First-principles data

- Rb$_{2}$SiH$_{2}$F$_{4}$ (C2/m, #12): r2SCAN meta-GGA ΔH$_{f}$ -2.36 eV per atom
- cesium lithium neptunium sulfide (Cs$_{2}$LiNp$_{2}$S$_{6}$) (C2/m, #12): r²SCAN+rVV10 ΔH$_{f}$ -1.63 eV per atom
- Ru$_{5}$PtAl$_{6}$ intermetallic (Immm, #71): r2SCAN meta-GGA ΔH$_{f}$ -0.84 eV per atom
- Ba$_{2}$Mg$_{2}$As$_{2}$O (C2/m, #12): r2SCAN meta-GGA ΔH$_{f}$ -1.70 eV per atom
- RhIn6Bi2 (P-62m): r²SCAN+rVV10 ΔH$_{f}$ -0.12 eV per atom
- La$_{2}$ScSn$_{2}$ intermetallic (Immm, #71): r2SCAN meta-GGA ΔH$_{f}$ -0.81 eV per atom
- TiO(IO$_{3}$)$_{2}$ (Cmc2$_{1}$, #36): r²SCAN+rVV10 ΔH$_{f}$ -1.22 eV per atom
- Ti$_{3}$Pd$_{4}$Zn$_{2}$ intermetallic (C2/m, #12): r2SCAN meta-GGA ΔH$_{f}$ -0.53 eV per atom
- lanthanum scandium selenide (LaScSe$_{3}$) (Pnma, #62): r²SCAN+rVV10 ΔH$_{f}$ -2.17 eV per atom
- thulium ruthenium oxide (Tm$_{6}$RuO$_{12}$) (R-3, #148): r2SCAN meta-GGA ΔH$_{f}$ -3.38 eV per atom
- CaP$_{3}$O$_{9}$ (C222$_{1}$, #20): r2SCAN meta-GGA ΔH$_{f}$ -2.38 eV per atom
- SrIn$_{5}$Ga$_{2}$ intermetallic (Immm, #71): r2SCAN meta-GGA ΔH$_{f}$ -0.20 eV per atom
- potassium barium mercury fluoride (K$_{2}$BaHgF$_{6}$) (P2$_{1}$/c, #14): r2SCAN meta-GGA ΔH$_{f}$ -2.87 eV per atom
- CdPtRh2O6 (Cmmm): r2SCAN meta-GGA ΔH$_{f}$ -0.96 eV per atom
- C$_{30}$H$_{40}$Br$_{2}$O$_{2}$S$_{2}$ (P-1, #2): r²SCAN+rVV10 ΔH$_{f}$ -0.12 eV per atom
- NbCrB2 (Amm2): r2SCAN meta-GGA ΔH$_{f}$ -0.54 eV per atom
- C$_{15}$H$_{7}$NO$_{3}$S (P-1, #2): r²SCAN+rVV10 ΔH$_{f}$ 0.04 eV per atom
- K3Ga2(PO4)3 (Pna21): r2SCAN meta-GGA ΔH$_{f}$ -2.40 eV per atom
- HgPtCl6 (C2/c): r²SCAN+rVV10 ΔH$_{f}$ -0.72 eV per atom
- zirconium platinum silicide (ZrPt$_{3}$Si$_{2}$) (C2/m, #12): r2SCAN meta-GGA ΔH$_{f}$ -0.93 eV per atom
- Cs4NaPu3O12 (No. 87): r²SCAN+U ΔH$_{f}$ -2.40 eV per atom
- ZrRhPdAu intermetallic (Pmmm, #47): r2SCAN meta-GGA ΔH$_{f}$ -0.75 eV per atom
- magnesium gold germanide (MgAu$_{5}$Ge) (P4/mmm, #123): r2SCAN meta-GGA ΔH$_{f}$ -0.14 eV per atom
- Ba2Cu2NpSe5 (C2/m): r²SCAN+rVV10 ΔH$_{f}$ -1.58 eV per atom